Computed values

adsorbate-free buckled-dimer Si(100)-p(2×2) surface, one impact of a neutral 15 eV Ar atom, incident along the normal, on a line that passes 1.79 Å from Si at the top and 0.84 Å from Si 1.4 Å below the top, slab at 0 K, depths below the host's highest atom, negative above it
functional: r2SCAN molecular dynamics
remark: one trajectory, not a mean
depth of the projectile at t = 1.3 fs: -3.34 Å
depth of the projectile at t = 8.9 fs: -2.69 Å
depth of the projectile at t = 16.6 fs: -2.04 Å
depth of the projectile at t = 24.5 fs: -1.39 Å
depth of the projectile at t = 33 fs: -0.75 Å
depth of the projectile at t = 42.6 fs: -0.14 Å

clean (100)-oriented tungsten surface, one impact of a neutral 25 eV He atom, incident along the normal, on a line that passes 0.77 Å from W at the top and 1.23 Å from W 1.5 Å below the top, slab at 0 K, depths below the host's highest atom, negative above it
functional: r2SCAN molecular dynamics
remark: one trajectory, not a mean
depth of the projectile at t = 0.4 fs: -3.42 Å
depth of the projectile at t = 2.2 fs: -2.77 Å
depth of the projectile at t = 4.1 fs: -2.12 Å
depth of the projectile at t = 6 fs: -1.47 Å
depth of the projectile at t = 8.1 fs: -0.84 Å
depth of the projectile at t = 10.4 fs: -0.47 Å

bare Pt(111), one impact of a neutral 6.8 eV Xe atom, incident at 45° from the normal, on a line that passes 0.70 Å from Pt at the top and 1.57 Å from Pt at the top, slab at 0 K, depths below the host's highest atom, negative above it
functional: r2SCAN molecular dynamics
remark: one trajectory, not a mean
depth of the projectile at t = 1.3 fs: -4.27 Å
depth of the projectile at t = 24 fs: -3.76 Å
depth of the projectile at t = 44.4 fs: -3.30 Å
depth of the projectile at t = 64.9 fs: -2.84 Å
depth of the projectile at t = 85.8 fs: -2.39 Å
depth of the projectile at t = 108.1 fs: -1.98 Å

fluorinated m-HfO2(-111) (18.3 F/nm²), one impact of a neutral 25 eV Ar atom, incident along the normal, aimed at a point 0.1 Å from the middle of the widest gap between the top atoms, on a line that passes 1.73 Å from F 1.0 Å above the top and 1.85 Å from F 0.3 Å above the top, slab at 0 K, depths below the host's highest atom, negative above it
functional: r2SCAN molecular dynamics
remark: one trajectory, not a mean
depth of the projectile at t = 1.2 fs: -3.90 Å
depth of the projectile at t = 7.1 fs: -3.25 Å
depth of the projectile at t = 13 fs: -2.60 Å
depth of the projectile at t = 19.1 fs: -1.95 Å
depth of the projectile at t = 25.6 fs: -1.32 Å
depth of the projectile at t = 30.4 fs: -1.03 Å